Simulation summary

Au3InSn2 (P6/mmm) was studied in DFT-PBEsol, where its DOS within ~0.2 eV of E$_{F}$ equals 0.449 states/eV per atom.

ScTiMn$_{4}$ (P4/mmm) was studied in PBEsol+SOC, where its DOS within ~0.2 eV of E$_{F}$ equals 1.028 states/eV per atom, its maximum local spin moment equals 1.023 Bohr magnetons and its maximum absolute local orbital moment equals 0.006 Bohr magnetons.

Pb₃SSeTe (Imm2, #44) was studied in r2SCANh, where its calculated lowest direct band-gap energy E$_{dir}$ equals 0.936 eV.

Within DFT-HSE06, TiRhAuSn (F$\bar{4}$3m) (lattice parameters set to TiRhCuSn values) is found to have a calculated bandgap energy of 0.0 eV.

PdPt$_{3}$In$_{4}$ (Im$\bar{3}$m) (-0.75% strain applied along the [110] axis) was studied in DFT-r2SCAN, where its DOS within ~0.2 eV of E$_{F}$ equals 0.307 states/eV per atom, its energy relative to the unstrained structure equals 0.328 meV per atom and its tension-positive uniaxial stress equals -0.707 GPa.

Within HSE06+BSE, Al$_{3}$N$_{2}$As (Cmc2$_{1}$) ((001)-plane biaxial strain: +1.5%) is found to have an index of refraction n at a wavelength of 589 nm accounting for electron-hole attraction of 2.949.

ordered V$_{2}$In$_{0.5}$Al$_{0.5}$C (P$\bar{6}$m2) was studied in optB88-vdW, where its formation energy per atom equals -0.5 eV/atom.

C6Al2Cl10N2S4 (P-1) (at 3 GPa) was studied in HISS, where its electron effective mass m* equals 2.65 m_e.

Within r2SCAN+rVV10, Ta2Re2STe7 (P3m1) is found to have a net magnetic moment μ of 0.2 Bohr magnetons per atom.

1T-platinum disulphide (P$\bar{3}$m1) (+3.38% shear, axes [1$\bar{1}$00] and [0001]) was studied in r2SCAN+D3(BJ), where its energy relative to the unstrained structure equals 1.618 meV per atom and its shear stress equals 0.796 GPa.

AgGa5 (I4/mcm) was studied in PET-OMat-S (machine-learned potential), where its average volume per atom equals 19 Å3/atom.

Within DFT-HSE06, Hf$_{4}$WSe$_{5}$Te$_{5}$ (P3m1) is found to have a calculated bandgap energy of 0.0 eV.

Within MACE-MPA-0 (machine-learned potential), W2Ir6SiGe3 (I4mm) (remark: without LO-TO splitting) is found to have a highest optical phonon frequency at Γ of 282 cm^-1.

orthorhombic bismuth triselenide was studied in GW (G0W0@r2SCAN), where its calculated bandgap energy equals 1.5 eV. In the lab, Bi2Se3 (phase not stated) shows a band gap of 0.3 eV (direct).

Within mTASK, calcium silicofluoride (R$\bar{3}$) is found to have a calculated bandgap energy of 11.9 eV.

V$_{6}$NiP (P$\bar{3}$) was studied in DFT-PBEsol, where its average volume per atom equals 12 Å3/atom.

Within r2SCAN+D3(BJ), Mg$_{2}$In$_{2}$O$_{3}$Te$_{2}$ (P$\bar{3}$m1) is found to have an average volume per atom of 18 Å3/atom.

ordered Cs$_{0.25}$Rb$_{0.75}$GdTe$_{2}$ (R$\bar{3}$m) was studied in DFT-PBEsol, where its formation energy per atom equals -1.4 eV/atom.

Ta$_{2}$WCo$_{9}$ (R3m) was studied in DFT-r2SCAN, where its average volume per atom equals 12 Å3/atom.

Mo2Hf2C3 (R3m) was studied in SG4, where its average volume per atom equals 12 Å3/atom.

NbW$_{2}$Al (I4/mmm) was studied in TM, where its DOS within ~0.4 eV of E$_{F}$ equals 0.894 states/eV per atom.

Within AM05, C54 RuAl$_{2}$ (+2.4% strain applied along the [010] axis) is found to have an energy relative to the unstrained structure of 7.273 meV per atom and a tension-positive uniaxial stress of 6.919 GPa.

Within PET-OMat-S (machine-learned potential), MoIr$_{7}$ (P$\bar{6}$m2) (lattice parameters set to MoCo$_{7}$ values) is found to have an incompressibility of 1090 GPa.

Within WC, ordered Sr$_{0.5}$Ca$_{0.5}$SO$_{4}$ (R$\bar{3}$) (+1.6% uniaxial deformation along [0001], cell otherwise fixed) is found to have an electron effective mass m* of 0.50 m_e.

PrCuO3 (R-3c) (+1.12% shear strain between [11-20] and [0001]) was studied in DFT-PBEsol, where its average nearest-neighbour interatomic distance equals 2.021 Å, its shortest bond length from Pr to its first coordination sphere equals 2.225 Å and its largest Pr–ligand distance in the first coordination shell equals 2.231 Å.

Within DFT-r2SCAN, Fe2PbSi (P4/mmm) (remark: doubtful) is found to have a frequency of the lowest Γ-point optical mode (negative values denote imaginary frequencies) of 43.00 cm^-1.

Within DFT-r2SCAN, Cd$_{2}$Hg$_{3}$ZnS$_{6}$ (Cm) is found to have an electron effective mass m* of 0.08 m_e.

Mg$_{3}$Y$_{4}$Fe$_{2}$ (P2/m) was studied in MACE-MPA-0 (machine-learned potential), where its Voigt–Reuss–Hill shear modulus equals 23.24 GPa, its polycrystalline Young's modulus (Hill) equals 58.40 GPa, its VRH Poisson's ratio equals 0.257, its longitudinal acoustic velocity (polycrystalline average) equals 4.193 km s⁻¹, its polycrystalline transverse sound velocity equals 2.399 km s⁻¹ and its Debye temperature from elastic constants equals 272.6 K.

Na$_{2}$TlInBr$_{4}$ (Imma) was studied in DFT-PBEsol, where its average volume per atom equals 30 Å3/atom.

IrPd$_{2}$ (I4/mmm) was studied in DFT-r2SCAN, where its c$_{13}$ equals 193.2 GPa, its c$_{33}$ equals 306.1 GPa, its c$_{44}$ equals 107.5 GPa, its VRH Poisson's ratio equals 0.332, its longitudinal acoustic velocity (polycrystalline average) equals 4.841 km s⁻¹ and its polycrystalline transverse sound velocity equals 2.426 km s⁻¹.

ordered Sn$_{0.25}$Si$_{0.25}$Ge$_{0.5}$ (Pmm2) was studied in DFT-PBEsol, where its average volume per atom equals 25 Å3/atom.

Ni2Ag2In5Bi (P3m1) (+1.5% biaxial strain in the (0001) plane) was studied in BEEF-vdW (remark: doubtful), where its DOS within ~0.2 eV of E$_{F}$ equals 0.482 states/eV per atom.